Computed values

TaV$_{2}$Mn$_{3}$ [P4/mmm] by SG4 → N(E) within ~0.4 eV of E$_{F}$ 0.504 states/eV per atom
VCrFe$_{2}$ [F-43m], W-for-Cr substitution, sublattice concentration 1/8 by r2SCAN (remark: doubtful) → N(E) within ~0.4 eV of E$_{F}$ 0.893 states/eV per atom, degree of spin polarisation around E$_{F}$ 44.58 %, total spin magnetic moment of the cell 27.79 μ_B, largest local magnetic moment (spin contribution) 2.237 μ_B
MgYNiCu [F-43m], neutral antisite Mg on the Cu sublattice, supercell of 32 atoms by SCAN → N(E) within ~0.4 eV of E$_{F}$ 0.653 states/eV per atom
Au$_{4}$Ag$_{3}$Al [P4/mmm] by PBEsol → N(E) within ~0.4 eV of E$_{F}$ 0.268 states/eV per atom
PtV2Te6, neutral Pt-on-V antisite in a sheet, 27-atom cell by HSE06 → N(E) within ~0.4 eV of E$_{F}$ 0.167 states/eV per atom, degree of spin polarisation around E$_{F}$ -7.48 %, largest local magnetic moment (spin contribution) 1.950 μ_B
BaSrAu4 [P6/mmm] by WC → N(E) within ~0.4 eV of E$_{F}$ 0.346 states/eV per atom
Au6In5Bi [R32] by r2SCAN+SOC → N(E) within ~0.4 eV of E$_{F}$ 0.353 states/eV per atom
Pt$_{9}$Sn$_{2}$Bi [P4/mmm], neutral antisite Sn on the Pt sublattice (site 3 of 4), supercell of 24 atoms by HSEsol → N(E) within ~0.4 eV of E$_{F}$ 0.480 states/eV per atom
Ti$_{2}$Si$_{3}$Ge [C2] by vdW-DF2 → N(E) within ~0.4 eV of E$_{F}$ 0.374 states/eV per atom
TaIr [Pmma] by SCAN+rVV10 → N(E) within ~0.4 eV of E$_{F}$ 0.721 states/eV per atom
tantalum phosphide [P2$_{1}$/m] by PBEsol → N(E) within ~0.4 eV of E$_{F}$ 0.462 states/eV per atom
In$_{4}$Sn$_{5}$ [I4/mmm], Ga-for-Sn substitution (next to 8 In and 4 Sn), sublattice concentration 1/15 by optB88-vdW (remark: doubtful) → N(E) within ~0.4 eV of E$_{F}$ 0.465 states/eV per atom
BaPt$_{4}$In$_{6}$ [P-6m2], neutral vacancy on the In sublattice (11-fold site), supercell of 33 atoms by SOGGA → N(E) within ~0.4 eV of E$_{F}$ 0.397 states/eV per atom
Nb$_{6}$CN$_{5}$ [P-6m2] by r2SCAN+SOC → N(E) within ~0.4 eV of E$_{F}$ 0.284 states/eV per atom
Ti3Ir2NiAl3 [P-62m] by PBEsol → N(E) within ~0.4 eV of E$_{F}$ 0.497 states/eV per atom
Cu$_{9}$AlIn$_{2}$ [Immm] by r2SCAN → N(E) within ~0.4 eV of E$_{F}$ 0.254 states/eV per atom, mixing energy relative to Cu$_{3}$Al and Cu$_{3}$In in the Fm-3m structure -0.717 meV/atom